DFT results

[r²SCAN] AgCuVO4 [Pnma]: average volume per atom = 11.9 Å³/atom
[r²SCAN] Pm2Zr2O7 pyrochlore: average volume per atom = 13.8 Å³/atom